Computed values

single W atom on suspended single-layer 1T-TiS2 with one V_S in the top face; HSE06+rVV10 on r2SCAN+rVV10 geometries (remark: the same calculation in r2SCAN+rVV10 missed its lab check; a lower path may be missing); energy relative to the free atom (at the transition state for passing through): -4.03 eV; energy relative to an adatom on the pristine sheet (at the transition state for passing through): 1.25 eV
monoclinic InGaZnO4 [P2/m], O_i-W_In associate, with its cations ordered, on the In site with 6 O neighbours at a mean 2.19 Å, net spin 1 μB at charge +2 and 0 μB at charge +1, in a metastable form at charge +1; DD-r2SCAN (remark: one charge is never the lowest (negative U); such values missed their lab check); relaxation energy (charge +2, from the geometry of charge +1): 1.47 eV; Huang Rhys factor (charge +2, from the geometry of charge +1): 65; effective phonon energy (charge +2, along the +2/+1 configuration coordinate): 20 meV; relaxation energy (charge +1, from the geometry of charge +2): 1.47 eV; Huang Rhys factor (charge +1, from the geometry of charge +2): 56; effective phonon energy (charge +1, along the +2/+1 configuration coordinate): 23 meV